DFT results

Ba3In2Ga3 in P63/mmc; r2SCAN meta-GGA; reflectance (450 nm) 53 %; reflectance (550 nm) 56 %; reflectance (633 nm) 51 %; reflectance (650 nm) 51 %
cubic LaMgAgAu in F4̄3m, cubic; r2SCAN meta-GGA; reflectance (450 nm) 44 %; reflectance (550 nm) 51 %; reflectance (633 nm) 67 %; reflectance (650 nm) 68 %
Hf6PtBi in Pm-3; r2SCAN meta-GGA; reflectance (450 nm) 49 %; reflectance (550 nm) 62 %; reflectance (633 nm) 68 %; reflectance (650 nm) 68 %
tetragonal HfVAl₆ in P4/mmm, tetragonal; r2SCAN meta-GGA; reflectance (450 nm) 55 %; reflectance (550 nm) 57 %; reflectance (633 nm) 50 %; reflectance (650 nm) 50 %
BaSn2Bi in Cmcm; r2SCAN+rVV10; reflectance (450 nm) 57 %; reflectance (550 nm) 67 %; reflectance (633 nm) 68 %; reflectance (650 nm) 68 %
Y2Rh5AgGe2 in P4/mbm; r2SCAN meta-GGA; reflectance (450 nm) 47 %; reflectance (550 nm) 58 %; reflectance (633 nm) 61 %; reflectance (650 nm) 61 %
trigonal Ti₃Ir₂Zn in P3̄m1, trigonal; r2SCAN meta-GGA; reflectance (450 nm) 47 %; reflectance (550 nm) 48 %; reflectance (633 nm) 57 %; reflectance (650 nm) 57 %
tetragonal Y₂Ni₂Au in P4/mbm, tetragonal; r2SCAN meta-GGA; reflectance (450 nm) 55 %; reflectance (550 nm) 58 %; reflectance (633 nm) 59 %; reflectance (650 nm) 59 %